DFT results

HSE06 on r2SCAN geometries predicts that an O atom (neighbours Ga at 1.83 Å (which has 4 O), Zn at 2.07 Å (4 O), In at 2.18 Å (5 O); H at 2.06 Å; 2.06 Å from the defect) at interstitial H (charge 0; as H on metal; nearest metals Zn at 2.0 Å, Ga at 2.5 Å, Zn at 2.6 Å, Ga at 2.8 Å and Ga at 3.2 Å) in amorphous InGaZnO₄ (a-InGaZnO₄) (remark: a learned potential made the glass; the structure isn't a minimum in HSE06; this form is never the stable one in HSE06) has a net s spin on the atom (in its PAW sphere) of 0.011 electrons and a net p spin on the atom (in its PAW sphere) of 0.117 electrons.